Calculated properties

When Cu occupying an interstitial site at a (4,1) stacking fault lying in the (0001) plane of SiC (P6_3mc, no. 186) (4H polytype, Zhdanov notation read towards the Si face, charge state +1) is calculated with HSE06 on r2SCAN geometries (VASP) (remark: not checked against measurements; uncertain by about 0.005 eV from the potential step across the fault), the segregation energy (on the lowest site near the fault's middle, negative if bound, from the side of the polar fault on which the guest's energy is lower) is 0.008 eV.

We ran RPBE on r2SCAN geometries on substitutional Hf on the Ti site at the maximum of the generalized stacking fault energy (GSFE) curve for 1/3[-12-10] slip on the (10-10) plane in Ti (P6_3/mmc, no. 194) (remark: not checked against measurements) and found that its segregation energy (on the site nearest the fault plane, negative if bound) is -0.184 eV.

When Mg substituting for one Al atom in the outermost atomic layer of Al-terminated NiAl(100) is calculated with RPBE on rescaled rev-vdW-DF2 geometries (remark: the same calculation in rev-vdW-DF2 missed its lab check on pure metals), the segregation energy (from the like site 5.7 Å deep, negative if this site is favored) is -1.17 eV.

We ran RPBE on r2SCAN geometries on Ag substituting for Nb at the (112) coherent twin boundary in Nb (Im-3m, no. 229) (laterally displaced from the ideal structure) (remark: not checked against measurements; the reference site may not be converged) and found that its segregation energy (on the site nearest the fault plane, negative if bound) is -0.061 eV.